Relaxed structures from a DFT study of these cases:
- a 2-atom In cluster on β-Si3N4(10-10) with 4.5 NH2 and 4.5 NH per nm²
- a single In adatom on β-Si3N4(10-10) with 4.5 NH2 and 4.5 NH per nm²
- a 3-atom In cluster on β-Si3N4(10-10) with 4.5 NH2 and 4.5 NH per nm²
- a 4-atom In cluster on β-Si3N4(10-10) with 4.5 NH2 and 4.5 NH per nm²
- a 5-atom In cluster on β-Si3N4(10-10) with 4.5 NH2 and 4.5 NH per nm²
- a 6-atom In cluster on β-Si3N4(10-10) with 4.5 NH2 and 4.5 NH per nm²

They can include metastable forms and reference structures, such as a clean host or a free molecule. Learned potentials proposed many of the starting structures, and made any amorphous part.

A slab (H30In2N54Si36, net moment 2 μB), relaxed in PBEsol with the first 48 atoms held:
122
Lattice="11.5584 0 0 -1.5723 11.451 0 0 0 27.6" pbc="T T F"
H 10.956 0.417 2
H 8.768 2.326 2
H 6.58 4.234 2
H 4.391 6.142 2
H 2.203 8.051 2
H 0.014 9.96 2
H 4.838 0.961 3.159
H 2.649 2.87 3.159
H 0.461 4.778 3.159
H 9.831 6.686 3.159
H 7.642 8.595 3.159
H 5.454 10.504 3.159
Si 10.872 0.317 3.477
Si 8.683 2.225 3.477
Si 6.495 4.134 3.477
Si 4.306 6.042 3.477
Si 2.118 7.951 3.477
Si -0.071 9.859 3.477
N 5.232 0.477 3.956
N 9.247 0.663 3.975
N 3.044 2.386 3.956
N 7.058 2.571 3.975
N 0.855 4.294 3.956
N 4.87 4.48 3.975
N 10.225 6.203 3.956
N 2.681 6.388 3.975
N 8.037 8.111 3.956
N 0.493 8.297 3.975
N 5.848 10.02 3.956
N 9.863 10.205 3.975
N 0.355 1.511 4.179
N 9.725 3.42 4.179
N 7.536 5.328 4.179
N 5.348 7.237 4.179
N 3.159 9.145 4.179
N 0.971 11.054 4.179
Si 1.998 1.186 4.629
Si -0.19 3.095 4.629
Si 9.18 5.004 4.629
Si 6.991 6.912 4.629
Si 4.803 8.82 4.629
Si 2.614 10.729 4.629
Si 6.138 1.516 4.997
Si 3.95 3.425 4.997
Si 1.761 5.333 4.997
Si -0.427 7.242 4.997
Si 8.943 9.15 4.997
Si 6.754 11.059 4.997
N 2.878 4.42 5.95
N 7.253 0.604 5.952
N 5.066 2.512 5.951
N 0.692 6.331 5.953
N 10.061 8.239 5.957
N 7.871 10.146 5.953
N 2.131 1.277 6.36
N -0.063 3.182 6.357
N 9.303 5.086 6.361
N 7.118 6.996 6.366
N 4.929 8.9 6.37
N 2.748 10.814 6.365
Si 3.259 0.37 7.317
Si 1.065 2.275 7.315
Si 10.434 4.175 7.318
Si 8.248 6.084 7.324
Si 6.06 7.992 7.327
Si 3.875 9.91 7.325
Si 7.384 0.744 7.684
Si 5.198 2.646 7.682
Si 3.007 4.551 7.678
Si 0.815 6.457 7.684
Si 10.184 8.37 7.689
Si 7.996 10.284 7.686
N 9.021 0.413 8.157
N 6.835 2.324 8.162
N 4.645 4.226 8.154
N 2.462 6.136 8.154
N 0.268 8.04 8.173
N 9.635 9.951 8.174
N 4.169 1.427 8.32
N 1.971 3.343 8.299
N -0.234 5.259 8.301
N 9.131 7.171 8.327
N 6.951 9.073 8.337
N 4.779 10.974 8.335
N 0.176 1.243 8.394
N 9.548 3.145 8.4
N 7.36 5.058 8.413
N 5.174 6.956 8.422
N 2.979 8.871 8.413
N 0.788 10.783 8.389
Si 10.101 1.567 8.88
Si 7.918 3.474 8.886
Si 5.723 5.367 8.877
Si 3.537 7.292 8.859
Si 1.342 9.21 8.857
Si -0.846 11.121 8.863
H 7.378 8.582 9.128
H 5.221 10.472 9.111
H 4.533 0.976 9.161
H 9.446 6.767 9.214
H 2.168 3.027 9.251
H -0.056 4.971 9.269
N 10.042 1.284 10.589
N 7.884 3.196 10.598
N 5.635 5.064 10.572
N 3.414 7.104 10.61
N 1.216 9.039 10.609
N -0.881 10.884 10.591
H 0.318 9.534 10.856
H 9.721 11.026 10.948
H 9.116 1.551 10.956
H 6.968 3.459 10.981
H 4.738 4.806 11
H 2.728 7.756 11.015
H 1.282 0.114 11.08
H 10.744 1.819 11.108
H 8.601 3.728 11.101
H 4.309 7.176 11.098
H 1.948 9.568 11.098
H 6.212 5.599 11.219
In 2.158 5.133 11.66
In -0.085 7.029 11.917

A slab (H30In2N54Si36, net moment 2 μB), relaxed in rev-vdW-DF2 with the first 48 atoms held:
122
Lattice="11.5584 0 0 -1.5723 11.451 0 0 0 27.6" pbc="T T F"
H 10.956 0.417 2
H 8.768 2.326 2
H 6.58 4.234 2
H 4.391 6.142 2
H 2.203 8.051 2
H 0.014 9.96 2
H 4.838 0.961 3.159
H 2.649 2.87 3.159
H 0.461 4.778 3.159
H 9.831 6.686 3.159
H 7.642 8.595 3.159
H 5.454 10.504 3.159
Si 10.872 0.317 3.477
Si 8.683 2.225 3.477
Si 6.495 4.134 3.477
Si 4.306 6.042 3.477
Si 2.118 7.951 3.477
Si -0.071 9.859 3.477
N 5.232 0.477 3.956
N 9.247 0.663 3.975
N 3.044 2.386 3.956
N 7.058 2.571 3.975
N 0.855 4.294 3.956
N 4.87 4.48 3.975
N 10.225 6.203 3.956
N 2.681 6.388 3.975
N 8.037 8.111 3.956
N 0.493 8.297 3.975
N 5.848 10.02 3.956
N 9.863 10.205 3.975
N 0.355 1.511 4.179
N 9.725 3.42 4.179
N 7.536 5.328 4.179
N 5.348 7.237 4.179
N 3.159 9.145 4.179
N 0.971 11.054 4.179
Si 1.998 1.186 4.629
Si -0.19 3.095 4.629
Si 9.18 5.004 4.629
Si 6.991 6.912 4.629
Si 4.803 8.82 4.629
Si 2.614 10.729 4.629
Si 6.138 1.516 4.997
Si 3.95 3.425 4.997
Si 1.761 5.333 4.997
Si -0.427 7.242 4.997
Si 8.943 9.15 4.997
Si 6.754 11.059 4.997
N 7.252 0.601 5.957
N 5.064 2.509 5.956
N 2.877 4.417 5.953
N 0.691 6.329 5.957
N 10.06 8.237 5.961
N 7.87 10.143 5.959
N 2.126 1.278 6.364
N -0.07 3.181 6.362
N 9.296 5.086 6.364
N 7.11 6.994 6.37
N 4.925 8.9 6.373
N 2.742 10.813 6.37
Si 3.259 0.377 7.326
Si 1.066 2.281 7.324
Si 10.434 4.182 7.327
Si 8.248 6.09 7.332
Si 6.06 7.998 7.336
Si 3.877 9.915 7.334
Si 7.394 0.756 7.69
Si 5.209 2.659 7.687
Si 3.018 4.563 7.682
Si 0.827 6.469 7.689
Si 10.196 8.382 7.695
Si 8.007 10.295 7.693
N 9.034 0.429 8.16
N 6.849 2.341 8.164
N 4.66 4.243 8.154
N 2.477 6.152 8.157
N 0.283 8.056 8.179
N 9.649 9.966 8.18
N 4.172 1.444 8.317
N 1.978 3.355 8.3
N -0.221 5.266 8.302
N 9.143 7.179 8.322
N 6.958 9.085 8.333
N 4.781 10.991 8.331
N 0.185 1.261 8.426
N 9.557 3.164 8.433
N 7.37 5.077 8.445
N 2.992 8.887 8.447
N 0.799 10.802 8.422
N 5.183 6.974 8.455
Si 10.106 1.581 8.904
Si 7.924 3.489 8.91
Si 5.729 5.381 8.898
Si 3.543 7.303 8.889
Si 1.351 9.224 8.882
Si -0.839 11.135 8.889
H 4.411 1.083 9.239
H 7.27 8.672 9.212
H 5.111 10.566 9.198
H 2.06 3.125 9.29
H -0.141 5.048 9.298
H 9.345 6.851 9.269
N 10.034 1.279 10.613
N 7.873 3.193 10.623
N 5.623 5.069 10.594
N 3.404 7.08 10.641
N 1.226 9.032 10.636
N -0.889 10.881 10.618
H 0.334 9.507 10.901
H 9.108 1.514 10.986
H 6.956 3.424 11.014
H 4.736 4.782 11.015
H 9.716 10.994 10.978
H 1.268 0.099 11.129
H 8.582 3.713 11.148
H 4.29 7.143 11.146
H 2.715 7.714 11.06
H 1.958 9.556 11.133
H 10.728 1.802 11.154
H 6.201 5.586 11.253
In 2.108 5.067 11.724
In -0.209 6.977 11.958

A slab (H30In2N54Si36, net moment 2 μB), relaxed in PBEsol with the first 48 atoms held:
122
Lattice="11.5584 0 0 -1.5723 11.451 0 0 0 27.6" pbc="T T F"
H 10.956 0.417 2
H 8.768 2.326 2
H 6.58 4.234 2
H 4.391 6.142 2
H 2.203 8.051 2
H 0.014 9.96 2
H 4.838 0.961 3.159
H 2.649 2.87 3.159
H 0.461 4.778 3.159
H 9.831 6.686 3.159
H 7.642 8.595 3.159
H 5.454 10.504 3.159
Si 10.872 0.317 3.477
Si 8.683 2.225 3.477
Si 6.495 4.134 3.477
Si 4.306 6.042 3.477
Si 2.118 7.951 3.477
Si -0.071 9.859 3.477
N 5.232 0.477 3.956
N 9.247 0.663 3.975
N 3.044 2.386 3.956
N 7.058 2.571 3.975
N 0.855 4.294 3.956
N 4.87 4.48 3.975
N 10.225 6.203 3.956
N 2.681 6.388 3.975
N 8.037 8.111 3.956
N 0.493 8.297 3.975
N 5.848 10.02 3.956
N 9.863 10.205 3.975
N 0.355 1.511 4.179
N 9.725 3.42 4.179
N 7.536 5.328 4.179
N 5.348 7.237 4.179
N 3.159 9.145 4.179
N 0.971 11.054 4.179
Si 1.998 1.186 4.629
Si -0.19 3.095 4.629
Si 9.18 5.004 4.629
Si 6.991 6.912 4.629
Si 4.803 8.82 4.629
Si 2.614 10.729 4.629
Si 6.138 1.516 4.997
Si 3.95 3.425 4.997
Si 1.761 5.333 4.997
Si -0.427 7.242 4.997
Si 8.943 9.15 4.997
Si 6.754 11.059 4.997
N 0.693 6.333 5.943
N 10.068 8.238 5.942
N 7.255 0.594 5.955
N 5.063 2.506 5.954
N 2.875 4.415 5.953
N 7.871 10.138 5.952
N 2.108 1.268 6.36
N -0.066 3.191 6.363
N 9.329 5.138 6.374
N 7.109 7.017 6.369
N 4.906 8.91 6.364
N 2.715 10.806 6.362
Si 3.234 0.354 7.321
Si 1.052 2.262 7.321
Si 10.422 4.177 7.322
Si 8.234 6.091 7.327
Si 6.031 7.997 7.324
Si 3.845 9.9 7.326
Si 7.382 0.744 7.686
Si 5.193 2.655 7.685
Si 3.011 4.562 7.682
Si 0.829 6.481 7.665
Si 10.201 8.399 7.664
Si 8.003 10.295 7.68
N 2.454 6.143 8.142
N 0.269 8.053 8.132
N 9.643 9.964 8.142
N 9.019 0.408 8.172
N 6.827 2.32 8.157
N 4.642 4.235 8.17
N 4.137 1.445 8.295
N 1.928 3.374 8.313
N 6.997 9.035 8.326
N 4.786 10.958 8.303
N 0.169 1.241 8.406
N 9.53 3.142 8.381
N 7.345 5.055 8.391
N -0.218 5.258 8.35
N 5.153 6.977 8.42
N 9.131 7.195 8.359
N 2.974 8.883 8.439
N 0.786 10.786 8.423
H 8.39 7.754 8.835
Si 10.096 1.573 8.899
Si 7.903 3.473 8.896
H 0.377 4.654 8.944
Si 5.72 5.393 8.905
Si 3.517 7.289 8.902
Si 1.335 9.203 8.906
Si -0.848 11.115 8.903
H 6.545 9.277 9.209
H 4.104 1.296 9.302
H 2.113 3.053 9.265
H 4.534 11.004 9.288
In 10.195 6.188 10.458
N 10.038 1.314 10.605
N 7.829 3.155 10.588
N 5.697 5.115 10.605
N 3.435 6.933 10.589
N 1.249 8.889 10.59
N -0.933 10.833 10.6
H 9.092 1.529 10.954
H 6.899 3.388 10.962
H 4.799 5.396 11.019
H 2.479 6.974 10.963
H 0.325 9.046 11.009
H 9.721 11.155 10.979
H 10.677 1.939 11.117
H 8.528 3.689 11.131
H 6.471 5.545 11.123
H -0.184 11.265 11.143
H 4.051 7.477 11.197
H 1.979 9.278 11.185
In -0.644 5.045 12.942

A slab (H30In2N54Si36, net moment 2 μB), relaxed in rev-vdW-DF2 with the first 48 atoms held:
122
Lattice="11.5584 0 0 -1.5723 11.451 0 0 0 27.6" pbc="T T F"
H 10.956 0.417 2
H 8.768 2.326 2
H 6.58 4.234 2
H 4.391 6.142 2
H 2.203 8.051 2
H 0.014 9.96 2
H 4.838 0.961 3.159
H 2.649 2.87 3.159
H 0.461 4.778 3.159
H 9.831 6.686 3.159
H 7.642 8.595 3.159
H 5.454 10.504 3.159
Si 10.872 0.317 3.477
Si 8.683 2.225 3.477
Si 6.495 4.134 3.477
Si 4.306 6.042 3.477
Si 2.118 7.951 3.477
Si -0.071 9.859 3.477
N 5.232 0.477 3.956
N 9.247 0.663 3.975
N 3.044 2.386 3.956
N 7.058 2.571 3.975
N 0.855 4.294 3.956
N 4.87 4.48 3.975
N 10.225 6.203 3.956
N 2.681 6.388 3.975
N 8.037 8.111 3.956
N 0.493 8.297 3.975
N 5.848 10.02 3.956
N 9.863 10.205 3.975
N 0.355 1.511 4.179
N 9.725 3.42 4.179
N 7.536 5.328 4.179
N 5.348 7.237 4.179
N 3.159 9.145 4.179
N 0.971 11.054 4.179
Si 1.998 1.186 4.629
Si -0.19 3.095 4.629
Si 9.18 5.004 4.629
Si 6.991 6.912 4.629
Si 4.803 8.82 4.629
Si 2.614 10.729 4.629
Si 6.138 1.516 4.997
Si 3.95 3.425 4.997
Si 1.761 5.333 4.997
Si -0.427 7.242 4.997
Si 8.943 9.15 4.997
Si 6.754 11.059 4.997
N 7.254 0.593 5.955
N 5.064 2.504 5.956
N 2.876 4.413 5.958
N 0.69 6.329 5.952
N 10.068 8.237 5.95
N 7.871 10.137 5.953
N 2.1 1.275 6.364
N -0.089 3.177 6.362
N 9.311 5.123 6.375
N 7.11 7.019 6.378
N 4.907 8.919 6.368
N 2.717 10.82 6.366
Si 3.234 0.37 7.329
Si 1.047 2.274 7.328
Si 10.424 4.179 7.332
Si 8.239 6.09 7.337
Si 6.03 8.004 7.331
Si 3.848 9.914 7.334
Si 7.387 0.755 7.686
Si 5.198 2.666 7.688
Si 3.01 4.57 7.692
Si 0.828 6.481 7.682
Si 10.213 8.408 7.675
Si 8.01 10.311 7.679
N 6.84 2.337 8.148
N 9.65 9.979 8.145
N 9.029 0.427 8.159
N 4.653 4.249 8.168
N 2.461 6.154 8.162
N 0.278 8.066 8.154
N 4.166 1.438 8.306
N 1.955 3.362 8.304
N -0.247 5.288 8.307
N 6.991 9.058 8.333
N 4.798 10.966 8.317
N 0.171 1.262 8.438
N 9.54 3.161 8.427
N 7.355 5.071 8.43
N 5.159 6.99 8.44
N 9.103 7.233 8.381
N 2.976 8.898 8.447
N 0.787 10.805 8.438
H 8.327 7.832 8.746
Si 10.094 1.582 8.915
Si 7.906 3.48 8.914
Si 5.72 5.402 8.92
Si 3.52 7.306 8.917
Si 1.34 9.222 8.921
Si -0.846 11.131 8.915
H 6.52 9.322 9.2
H 3.921 1.476 9.294
H 1.832 3.29 9.314
H -0.044 4.963 9.26
H 4.444 11.11 9.262
N 10.009 1.275 10.619
N 7.808 3.143 10.608
N 5.675 5.114 10.626
N 3.442 6.971 10.615
N 1.272 8.923 10.617
N -0.929 10.834 10.617
In 9.774 6.493 10.685
H 9.062 1.45 10.974
H 6.878 3.352 10.985
H 4.773 5.376 11.036
H 2.494 7.05 10.997
H 0.358 9.085 11.047
H 9.719 11.111 11.004
H 10.643 1.866 11.169
H 8.502 3.643 11.178
H 6.431 5.554 11.159
H 4.079 7.507 11.208
H 2.005 9.339 11.192
H -0.193 11.277 11.169
In -0.099 4.973 12.507

A slab (H30In3N54Si36, net moment 1 μB), relaxed in r2SCAN+rVV10 with the first 48 atoms held:
123
Lattice="11.5584 0 0 -1.5723 11.451 0 0 0 27.6" pbc="T T F"
H 10.956 0.417 2
H 8.768 2.326 2
H 6.58 4.234 2
H 4.391 6.142 2
H 2.203 8.051 2
H 0.014 9.96 2
H 4.838 0.961 3.159
H 2.649 2.87 3.159
H 0.461 4.778 3.159
H 9.831 6.686 3.159
H 7.642 8.595 3.159
H 5.454 10.504 3.159
Si 10.872 0.317 3.477
Si 8.683 2.225 3.477
Si 6.495 4.134 3.477
Si 4.306 6.042 3.477
Si 2.118 7.951 3.477
Si -0.071 9.859 3.477
N 5.232 0.477 3.956
N 9.247 0.663 3.975
N 3.044 2.386 3.956
N 7.058 2.571 3.975
N 0.855 4.294 3.956
N 4.87 4.48 3.975
N 10.225 6.203 3.956
N 2.681 6.388 3.975
N 8.037 8.111 3.956
N 0.493 8.297 3.975
N 5.848 10.02 3.956
N 9.863 10.205 3.975
N 0.355 1.511 4.179
N 9.725 3.42 4.179
N 7.536 5.328 4.179
N 5.348 7.237 4.179
N 3.159 9.145 4.179
N 0.971 11.054 4.179
Si 1.998 1.186 4.629
Si -0.19 3.095 4.629
Si 9.18 5.004 4.629
Si 6.991 6.912 4.629
Si 4.803 8.82 4.629
Si 2.614 10.729 4.629
Si 6.138 1.516 4.997
Si 3.95 3.425 4.997
Si 1.761 5.333 4.997
Si -0.427 7.242 4.997
Si 8.943 9.15 4.997
Si 6.754 11.059 4.997
N 2.873 4.417 5.946
N 0.685 6.324 5.946
N 10.061 8.233 5.946
N 7.873 10.145 5.948
N 7.255 0.604 5.952
N 5.065 2.509 5.95
N 7.103 6.997 6.348
N 2.118 1.27 6.361
N -0.065 3.178 6.359
N 9.306 5.099 6.353
N 4.918 8.903 6.352
N 2.739 10.815 6.356
Si 3.249 0.357 7.307
Si 1.064 2.275 7.313
Si 10.43 4.186 7.303
Si 8.235 6.093 7.3
Si 6.045 7.988 7.306
Si 3.866 9.899 7.307
Si 7.375 0.733 7.68
Si 5.188 2.647 7.678
Si 3.003 4.557 7.672
Si 0.816 6.46 7.67
Si 10.185 8.364 7.67
Si 7.991 10.264 7.675
N 4.637 4.225 8.144
N 2.45 6.137 8.141
N 0.266 8.039 8.149
N 9.641 9.948 8.148
N 9.019 0.401 8.158
N 6.826 2.313 8.168
N 4.143 1.434 8.304
N 1.968 3.341 8.305
N -0.214 5.245 8.283
N 9.146 7.16 8.268
N 6.947 9.065 8.274
N 4.758 10.98 8.296
N 0.165 1.237 8.399
N 9.53 3.147 8.364
N 7.339 5.061 8.363
N 5.154 6.961 8.38
N 2.976 8.87 8.383
N 0.779 10.764 8.37
Si 10.087 1.577 8.821
Si 7.897 3.496 8.835
Si 1.346 9.192 8.838
Si -0.846 11.113 8.829
Si 5.711 5.386 8.856
Si 3.528 7.289 8.854
H 4.449 1.026 9.177
H 2.308 2.913 9.156
H -0.034 4.93 9.225
H 4.976 10.642 9.227
H 9.063 7.068 9.274
H 6.973 8.886 9.274
N 3.48 6.993 10.55
N 9.959 1.425 10.578
N 7.894 3.295 10.563
N 5.67 5.094 10.555
N 1.249 9.049 10.552
N -0.909 10.929 10.588
H 9.136 2.009 10.827
H 6.953 3.391 10.937
H 4.745 5.277 10.932
H 8.448 4.012 11.024
H 2.578 7.016 10.999
H 0.578 8.435 10.994
H 0.009 10.688 10.959
H 0.258 0.245 11.102
H 10.74 1.856 11.067
H 6.318 5.676 11.079
H 4.166 7.479 11.119
H 2.076 9.174 11.113
In 9.345 9.047 11.591
In 7.083 11.001 11.717
In 6.92 8.489 12.994

A slab (H30In3N54Si36, net moment 1 μB), relaxed in r2SCAN+rVV10 with the first 48 atoms held:
123
Lattice="11.5584 0 0 -1.5723 11.451 0 0 0 27.6" pbc="T T F"
H 10.956 0.417 2
H 8.768 2.326 2
H 6.58 4.234 2
H 4.391 6.142 2
H 2.203 8.051 2
H 0.014 9.96 2
H 4.838 0.961 3.159
H 2.649 2.87 3.159
H 0.461 4.778 3.159
H 9.831 6.686 3.159
H 7.642 8.595 3.159
H 5.454 10.504 3.159
Si 10.872 0.317 3.477
Si 8.683 2.225 3.477
Si 6.495 4.134 3.477
Si 4.306 6.042 3.477
Si 2.118 7.951 3.477
Si -0.071 9.859 3.477
N 5.232 0.477 3.956
N 9.247 0.663 3.975
N 3.044 2.386 3.956
N 7.058 2.571 3.975
N 0.855 4.294 3.956
N 4.87 4.48 3.975
N 10.225 6.203 3.956
N 2.681 6.388 3.975
N 8.037 8.111 3.956
N 0.493 8.297 3.975
N 5.848 10.02 3.956
N 9.863 10.205 3.975
N 0.355 1.511 4.179
N 9.725 3.42 4.179
N 7.536 5.328 4.179
N 5.348 7.237 4.179
N 3.159 9.145 4.179
N 0.971 11.054 4.179
Si 1.998 1.186 4.629
Si -0.19 3.095 4.629
Si 9.18 5.004 4.629
Si 6.991 6.912 4.629
Si 4.803 8.82 4.629
Si 2.614 10.729 4.629
Si 6.138 1.516 4.997
Si 3.95 3.425 4.997
Si 1.761 5.333 4.997
Si -0.427 7.242 4.997
Si 8.943 9.15 4.997
Si 6.754 11.059 4.997
N 7.251 0.599 5.945
N 5.067 2.507 5.946
N 2.88 4.418 5.948
N 7.867 10.143 5.946
N 0.692 6.331 5.952
N 10.06 8.236 5.951
N 2.107 1.268 6.349
N -0.078 3.175 6.352
N 9.306 5.091 6.356
N 7.109 6.995 6.362
N 4.926 8.902 6.36
N 2.738 10.822 6.354
Si 3.243 0.369 7.301
Si 1.05 2.261 7.306
Si 10.43 4.171 7.307
Si 8.24 6.08 7.307
Si 6.056 8.001 7.314
Si 3.865 9.912 7.303
Si 7.381 0.734 7.669
Si 5.193 2.64 7.67
Si 2.998 4.536 7.675
Si 0.808 6.456 7.68
Si 10.178 8.37 7.68
Si 7.994 10.281 7.672
N 9.015 0.41 8.141
N 6.832 2.312 8.149
N 4.648 4.224 8.148
N 9.628 9.95 8.144
N 2.454 6.125 8.154
N 0.261 8.038 8.167
N 4.154 1.435 8.268
N 1.953 3.338 8.272
N -0.238 5.252 8.296
N 9.133 7.157 8.305
N 6.96 9.065 8.309
N 4.78 10.969 8.286
N 0.158 1.234 8.379
N 9.541 3.143 8.385
N 7.343 5.037 8.369
N 5.157 6.963 8.403
N 2.965 8.873 8.365
N 0.771 10.786 8.359
Si 7.91 3.466 8.84
Si 5.718 5.388 8.834
Si 3.518 7.301 8.819
Si 1.331 9.223 8.832
Si 10.091 1.561 8.857
Si -0.857 11.11 8.857
H -0.021 4.918 9.229
H 9.445 6.745 9.175
H 7.312 8.629 9.151
H 4.979 10.641 9.219
H 4.062 1.354 9.274
H 1.97 3.169 9.276
N 10.038 1.263 10.552
N 7.807 3.328 10.555
N 5.661 5.205 10.592
N 3.371 7.153 10.577
N 1.342 9.032 10.563
N -0.897 10.816 10.556
H 2.559 7.77 10.811
H 6.574 4.909 10.942
H 0.403 9.115 10.945
H 9.734 10.981 10.932
H 9.135 1.258 10.999
H 7.145 2.697 10.989
H 1.886 9.764 11.013
H 10.716 1.749 11.13
H 8.642 3.434 11.111
H 5.322 5.993 11.121
H 4.156 7.548 11.087
H -0.261 11.409 11.083
In 4.328 3.339 11.603
In 2.102 5.32 11.68
In 1.863 2.835 12.977

A slab (H30In3N54Si36, net moment 1 μB), relaxed in r2SCAN+rVV10 with the first 48 atoms held:
123
Lattice="11.5584 0 0 -1.5723 11.451 0 0 0 27.6" pbc="T T F"
H 10.956 0.417 2
H 8.768 2.326 2
H 6.58 4.234 2
H 4.391 6.142 2
H 2.203 8.051 2
H 0.014 9.96 2
H 4.838 0.961 3.159
H 2.649 2.87 3.159
H 0.461 4.778 3.159
H 9.831 6.686 3.159
H 7.642 8.595 3.159
H 5.454 10.504 3.159
Si 10.872 0.317 3.477
Si 8.683 2.225 3.477
Si 6.495 4.134 3.477
Si 4.306 6.042 3.477
Si 2.118 7.951 3.477
Si -0.071 9.859 3.477
N 5.232 0.477 3.956
N 9.247 0.663 3.975
N 3.044 2.386 3.956
N 7.058 2.571 3.975
N 0.855 4.294 3.956
N 4.87 4.48 3.975
N 10.225 6.203 3.956
N 2.681 6.388 3.975
N 8.037 8.111 3.956
N 0.493 8.297 3.975
N 5.848 10.02 3.956
N 9.863 10.205 3.975
N 0.355 1.511 4.179
N 9.725 3.42 4.179
N 7.536 5.328 4.179
N 5.348 7.237 4.179
N 3.159 9.145 4.179
N 0.971 11.054 4.179
Si 1.998 1.186 4.629
Si -0.19 3.095 4.629
Si 9.18 5.004 4.629
Si 6.991 6.912 4.629
Si 4.803 8.82 4.629
Si 2.614 10.729 4.629
Si 6.138 1.516 4.997
Si 3.95 3.425 4.997
Si 1.761 5.333 4.997
Si -0.427 7.242 4.997
Si 8.943 9.15 4.997
Si 6.754 11.059 4.997
N 7.254 0.598 5.946
N 5.072 2.512 5.949
N 0.688 6.327 5.949
N 10.056 8.234 5.945
N 7.865 10.134 5.941
N 2.878 4.419 5.951
N 2.107 1.268 6.355
N -0.061 3.186 6.357
N 9.303 5.093 6.361
N 7.117 7.008 6.36
N 4.92 8.915 6.355
N 2.718 10.809 6.351
Si 3.237 0.355 7.309
Si 1.06 2.268 7.314
Si 10.441 4.185 7.306
Si 8.254 6.111 7.309
Si 6.051 8.011 7.307
Si 3.854 9.911 7.309
Si 7.379 0.727 7.67
Si 5.189 2.63 7.676
Si 3 4.553 7.678
Si 0.819 6.474 7.676
Si 10.196 8.384 7.67
Si 8.003 10.279 7.66
N 9.023 0.405 8.127
N 4.649 4.224 8.148
N 0.27 8.054 8.143
N 9.639 9.964 8.129
N 6.846 2.318 8.155
N 2.457 6.136 8.157
N 4.146 1.432 8.27
N 1.96 3.347 8.302
N -0.223 5.259 8.305
N 9.165 7.167 8.298
N 6.97 9.071 8.274
N 4.764 10.983 8.277
N 0.165 1.248 8.401
N 9.546 3.144 8.374
N 7.352 5.075 8.392
N 5.159 6.977 8.387
N 2.966 8.882 8.383
N 0.775 10.789 8.395
Si 10.084 1.559 8.834
Si 7.914 3.5 8.804
Si 5.71 5.401 8.812
Si 3.519 7.313 8.854
Si 1.336 9.214 8.873
Si -0.854 11.113 8.861
H 2.188 2.996 9.226
H 0.097 4.841 9.168
H 9.474 6.763 9.171
H 4.179 1.258 9.275
H 6.951 8.918 9.271
H 4.584 10.977 9.277
N 9.841 1.372 10.539
N 7.812 3.406 10.574
N 5.587 5.186 10.573
N 3.494 7.062 10.571
N 1.294 8.928 10.571
N -0.935 10.812 10.554
H 4.684 5.611 10.85
H 9.324 0.57 10.873
H 8.444 2.649 10.875
H 2.557 7.202 10.942
H 8.171 4.253 11.006
H 0.376 9.13 10.955
H 9.709 10.783 10.977
H 6.295 5.722 11.07
H 4.088 7.724 11.064
H 1.96 9.5 11.085
H -0.309 11.358 11.138
H 10.576 1.622 11.186
In 5.666 2.984 11.438
In 5.875 0.234 12.334
In 3.408 1.631 12.557
